crystal	space group	case	method	remark	result	observed
Pb4GeSeTe4	R3m, rhombohedral	+1.6% (0001) biaxial strain, out-of-plane dimension fixed	DFT (PBE)	doubtful	mean electron effective mass 0.13 m_e	-
Zr2GeSiO8	I-4	-	DFT (PBEsol)	-	lowest optical phonon at the zone centre (negative if imaginary) 159.4 cm⁻¹; mean electronic relative permittivity 4.758; long-wavelength refractive index (mean over directions) 2.181; birefringence (extraordinary less ordinary index) -0.037	-
Mg3SeTe2	C222, orthorhombic	-	DFT (PBE)	-	hole mass (harmonic mean over directions) 0.522 m_e	-
BaCu2Se2	I4/mmm, tetragonal	-	DFT (PBEsol)	-	bulk modulus 65 GPa	-
Ga3AlSb4	Cm, monoclinic	-	GW (G₀W₀@PBE)	-	calculated band gap 0.88 eV	-
alpha-LiAlO2	-	(0001)-plane biaxial strain: -2.4%	DFT (PBEsol)	-	lattice constant a 2.736 Å; lattice constant c 14.27 Å; density 3.549 g/cm³; mean distance to the nearest neighbour 1.935 Å; shortest distance from Li to its first shell of neighbours 2.072 Å; longest distance from Li to its first shell of neighbours 2.072 Å	unstrained LiAlO2 (α, R-3m): a = 2.799, c = 14.18 Å, density 3.41 g/cm³
Ge2VSbTe5	P3m1, trigonal	-	LDA (VWN)	-	net magnetic moment 0.23 μB/atom	-
HfTiO4	P21/c	-	PBE+U	doubtful: it includes the strain energy of another functional's geometry	energy relative to the P4/mmm structure -138.4 meV/atom	-
CuZn2O3	P6_3mc, hexagonal	-	DFT (PBE)	-	density 5.495 g/cm³; mean distance to the nearest neighbour 1.980 Å; lattice constant a 3.259 Å; lattice constant c 15.92 Å	-
ZnCl2	R-3m, rhombohedral	constrained to the MnCl2 lattice	rev-vdW-DF2	doubtful	hole mass (harmonic mean over directions) 1.719 m_e	-
VW	Cmmm	-	CHGNet 0.3.0 (machine-learned potential)	-	volume 14.9 Å³/atom	-
Rh3Si2Se2	R-3m, rhombohedral	-	r2SCAN meta-GGA	without LO-TO splitting	highest zone-center phonon frequency 326 cm-1	-